Computed values

Calculations on a Ga atom (bonded to 4 O at 1.76 to 1.89 Å) in amorphous InGaZnO₄ with a low mass density of 4.75 g cm⁻³ (melt-quench model no. 5, without defects) with LAK on r2SCAN geometries (remark: such values missed their lab check; a learned potential made the glass; the sign means little, as η is near 1) yield a ⁷¹Ga quadrupole coupling constant (C_Q) of -26.4 MHz.